First-principles data

[r²SCAN+rVV10//rev-vdW-DF2] BH₂ coadsorbed with acac on Ru(0001) (acac preadsorbed at 2.5 nm⁻²), 1.59 nm² cell, acac: acetylacetonate (remark: the same calculation in rev-vdW-DF2 missed its lab check on clean surfaces): ΔEf [BH₃(g)/H₂(g) reference] = -2.06 eV
[DD-PBE0] N_O in amorphous In-Ga-Zn-O (In:Ga:Zn = 4:1:1), at an O site originally bonded to In at 2.04 Å, In at 2.09 Å, In at 2.12 Å, Fermi level at the conduction band minimum, against ½N2 and ½O2 (remark: a learned potential made the glass; not checked against measurements, and a related check on crystals missed; one site in one model): charged-state formation energy (q = +1) = 5.52 eV, charged-state formation energy (q = -1) = 4.20 eV
[RPBE//rev-vdW-DF2] SiCl on Mo(111) (remark: the same calculation in rev-vdW-DF2 missed its lab check): ΔE_form with SiH₄, HCl and H₂ gases as the energy reference = -2.29 eV
[DFT-HSE06] one N atom replacing one O atom in a-InGaZnO₄, at an O site originally bonded to Ga at 1.83 Å, Zn at 1.93 Å, Zn at 1.96 Å, Fermi level at the conduction band minimum, against ½N2 and ½O2 (remark: a learned potential made the glass; not checked against measurements, and a related check on crystals missed; one site in one model; includes a lasting rearrangement of the glass): charged-state formation energy (q = +1) = 5.78 eV
[rev-vdW-DF2] CHCHCCHC adsorbed on C49 TiSi₂(021) with Si termination (a < c < b setting) (remark: this method missed its lab check): ΔEf [CH₄(g)/H₂(g) reference] = 5.27 eV
[rev-vdW-DF2] Ti(C₂H₄)(CH₃)Cl₂ adsorbed on an aluminum-terminated γ-TiAl(110) slab (remark: this method missed its lab check): formation energy referenced to solid Ti and gas-phase CH₄, HCl and H₂ = -1.93 eV
[r²SCAN+rVV10//rev-vdW-DF2] CHCHC adsorbed on the (010) surface of ScSi with mixed Sc/Si termination (lattice parameters c < a < b) (remark: the same calculation in rev-vdW-DF2 missed its lab check): ΔEf [CH₄(g)/H₂(g) reference] = 3.84 eV
[RPBE//rev-vdW-DF2] Mo((CH3)3CN)(NH2) adsorbed on Mo/N-terminated β-Mo2N(001) (remark: the same calculation in rev-vdW-DF2 missed its lab check; the program warned about an electronic state): formation energy referenced to solid Mo and gas-phase CH₄, NH₃ and H₂ = 3.28 eV
[r²SCAN+rVV10//rev-vdW-DF2] CH₃CH(CH₃)NCHC/NiSi₂(111) (Si-terminated) (remark: the same calculation in rev-vdW-DF2 missed its lab check): ΔE_form with CH₄, NH₃ and H₂ gases as the energy reference = 5.25 eV
[optB88-vdW//rev-vdW-DF2] Ir(PF3)4 adsorbed on Al/Ir-terminated IrAl(110) (remark: the same calculation in rev-vdW-DF2 missed its lab check; some starts fell apart, so it may be short-lived): formation energy referenced to solid Ir and gas-phase HF, PH₃ and H₂ = -9.34 eV
[optB88-vdW//rev-vdW-DF2] PF₂ on the Co/Si-terminated (100) surface of CoSi (remark: the same calculation in rev-vdW-DF2 missed its lab check): ΔE_form with HF, PH₃ and H₂ gases as the energy reference = -1.91 eV
[RPBE//rev-vdW-DF2] CH₃N(CH)CCHN(CH₂)CH₂ adsorbed on Ni-terminated δ-Ni₂Si(100) (axes b < a < c) (remark: the same calculation in rev-vdW-DF2 missed its lab check): ΔE_form with CH₄, NH₃ and H₂ gases as the energy reference = 10.19 eV
[optB88-vdW//rev-vdW-DF2] CCHO on Ir(211) (remark: the same calculation in rev-vdW-DF2 missed its lab check): ΔE_form with CH₄, H₂O and H₂ gases as the energy reference = 2.14 eV
[optB88-vdW//rev-vdW-DF2] CH₃CH(CH₃)N/CoSi₂(111) (Si-terminated) (remark: the same calculation in rev-vdW-DF2 missed its lab check): ΔE_form with CH₄, NH₃ and H₂ gases as the energy reference = 1.92 eV
[DFT-HSE06] O interstitial in amorphous In-Ga-Zn-O (In:Ga:Zn = 2:3:1), at a site where it rests at charge 0 as a peroxide ion, with O bonded to In at 2.16 Å, In at 2.26 Å, and O bonded to In at 2.16 Å, In at 2.24 Å, Fermi level at the conduction band minimum, against ½O2 (remark: a learned potential made the glass; not checked against measurements, and a related check on crystals missed; one site in one model): charged-state formation energy (q = 0) = 1.10 eV, charged-state formation energy (q = -2) = -1.66 eV
[DD-PBE0] interstitial O₂ in amorphous InGaZnO_x (In:Ga:Zn = 1:1:2), at a site beside a void where it rests at charge 0 as a triplet O2 molecule, with O bonded to no metal, and O bonded to Zn at 2.46 Å, Fermi level at the conduction band minimum, against O2 gas (remark: a learned potential made the glass; not checked against measurements, and a related check on crystals missed; without dispersion; one site in one model): charged-state formation energy (q = 0) = 0.73 eV, charged-state formation energy (q = -1) = -0.08 eV, charged-state formation energy (q = -2) = -0.83 eV
[r²SCAN+rVV10//rev-vdW-DF2] incoming H atom adsorbed on Rh(211) with 15.0 H per nm² already on the surface, 1.07 nm² cell (remark: the same calculation in rev-vdW-DF2 missed its lab check on clean surfaces; the slab's lower magnetic state isn't used): formation energy E_f with respect to gaseous H₂ = -0.49 eV, ΔΔE_ads vs. clean surface (positive = weaker binding) = 0.19 eV
[DFT-r2SCAN] F interstitial in amorphous In-Ga-Zn-O (In:Ga:Zn = 1:3:2), at a site where it rests at charge -1 as a fluoride ion, with F bonded to Ga at 1.98 Å, In at 2.37 Å, Fermi level at the conduction band minimum, against ½F2 (remark: a learned potential made the glass; not checked against measurements; one site in one model): charged-state formation energy (q = -1) = -2.95 eV
[RPBE//rev-vdW-DF2] SiClN(CH3)2 adsorbed on Si-terminated tetragonal WSi2(112) (remark: the same calculation in rev-vdW-DF2 missed its lab check): ΔEf (references: CH₄(g), NH₃(g), SiH₄(g), HCl(g), H₂(g)) = 1.12 eV
[r²SCAN+rVV10//rev-vdW-DF2] CNH adsorbed on Ni(111) (remark: the same calculation in rev-vdW-DF2 missed its lab check): ΔE_form with CH₄, NH₃ and H₂ gases as the energy reference = 1.95 eV
[DFT-HSE06] interstitial N₂ in amorphous InGaZnO_x (In:Ga:Zn = 2:1:2), at a site beside a void where it rests at charge 0 as an N2 molecule, with N bonded to no metal, and N bonded to no metal, Fermi level at the conduction band minimum, against N2 gas (remark: a learned potential made the glass; not checked against measurements; without dispersion; one site in one model): charged-state formation energy (q = 0) = 0.45 eV
[DFT-r2SCAN] interstitial Cl in amorphous In-Ga-Zn oxide (In:Ga:Zn = 3:2:1), mean over sites, Fermi level at the conduction band minimum, against ½Cl2 (remark: a learned potential made the glass; not checked against measurements): charged-state formation energy (q = -1) = -0.49 eV
[DD-PBE0] F interstitial in amorphous In-Ga-Zn-O (In:Ga:Zn = 3:1:1), at a site where it rests at charge -1 as a fluoride ion, with F bonded to In at 2.11 Å, In at 2.30 Å, Fermi level at the conduction band minimum, against ½F2 (remark: a learned potential made the glass; not checked against measurements; one site in one model): charged-state formation energy (q = -1) = -2.99 eV
[RPBE//rev-vdW-DF2] SiHI2 adsorbed on Si-terminated hexagonal MoSi2(10-11) (remark: the same calculation in rev-vdW-DF2 missed its lab check; the surface itself rearranges; an adsorbate has partly split; some starts fell apart, so it may be short-lived): ΔE_form with HI, SiH₄ and H₂ gases as the energy reference = -1.40 eV
[r²SCAN+rVV10//rev-vdW-DF2] Rh(CH3CH(CH2)CH3)(PF3)2 adsorbed on Al/Rh-terminated RhAl(110) (remark: the same calculation in rev-vdW-DF2 missed its lab check): E_f [Rh(s)/CH₄(g)/HF(g)/PH₃(g)/H₂(g) references] = -3.01 eV
[RPBE//rev-vdW-DF2] CH adsorbed on Si-terminated IrSi(011) (axes b < a < c) (remark: the same calculation in rev-vdW-DF2 missed its lab check): ΔEf [CH₄(g)/H₂(g) reference] = 2.24 eV
[optB88-vdW//rev-vdW-DF2] CH₃CH(CH₃)O on W(110) (remark: the same calculation in rev-vdW-DF2 missed its lab check): ΔE_form with CH₄, H₂O and H₂ gases as the energy reference = 0.20 eV
[rev-vdW-DF2] OH/TaSi₂(101̄2) (Si-terminated) (remark: this method missed its lab check): ΔEf [H₂O(g)/H₂(g) reference] = -1.11 eV
[RPBE//rev-vdW-DF2] CCNH on the Ni/Si-terminated (111) surface of NiSi (remark: the same calculation in rev-vdW-DF2 missed its lab check): ΔE_form with CH₄, NH₃ and H₂ gases as the energy reference = 4.11 eV
[DD-PBE0] F_i in amorphous Ga₂O₃, at a site where it rests at charge -1 as a fluoride ion, with F bonded to Ga at 1.97 Å, Ga at 2.26 Å, Ga at 2.32 Å, Fermi level at the conduction band minimum, against ½F2 (remark: a learned potential made the glass; not checked against measurements; one site in one model): charged-state formation energy (q = -1) = -3.95 eV
[DD-PBE0] Cl_O in amorphous In-Ga-Zn-O (In:Ga:Zn = 10:1:1), at an O site originally bonded to Ga at 1.84 Å, In at 2.04 Å, In at 2.14 Å, Fermi level at the conduction band minimum, against ½Cl2 and ½O2 (remark: a learned potential made the glass; not checked against measurements; one site in one model; includes a lasting rearrangement of the glass): charged-state formation energy (q = +1) = 1.68 eV
[DFT-HSE06] Si vacancy near the interface of HfO2/SiO2 on Si0.75Ge0.25(001) strained to Si, 7.3 Å into the Si0.75Ge0.25 from interface 1, the upper (001) face of Si0.75Ge0.25 against SiO2, at a site bonded to 2 Ge + 2 Si, Fermi level at the VBM of Si0.75Ge0.25, against Si (remark: one site in one model; a nearby site is lower; a lower state of another sort isn't counted; not converged with the cell's size; not checked against measurements): ΔHf (q = +1) = 3.50 eV